Calculated properties

Calculations on a Zn atom (neighbours O at 1.91, 1.98 and 2.06 Å; nearest metal Ga at 2.83 Å; 2.35 Å from the defect) at an O vacancy holding one H (charge 0; as H on metal; the missing O was bonded to 2 In and 2 Zn; nearest metals In at 2.1 Å, Zn at 2.4 Å, In at 2.4 Å, Zn at 2.6 Å and Ga at 4.1 Å) in underdense amorphous InGaZnO4 of density 5.24 g/cm³ with HSE06 on r2SCAN geometries (remark: a learned potential made the glass; this form is never the stable one in HSE06) yield a s-orbital spin population in the atom's PAW sphere of 0.017 electrons, an α minus β p-electron population in the atom's PAW sphere of 0.024 electrons and an on-site d spin population (PAW sphere) of 0.013 electrons.